Calculated properties

With revTPSS, we obtain for SnSi$_2$GeO$_8$ (Pm) (remark: doubtful: it includes the strain energy of another functional's geometry) a mixing enthalpy with respect to P2/m SnSi$_3$O$_8$ and P2/m SnGe$_3$O$_8$ of 14.70 meV atom⁻¹.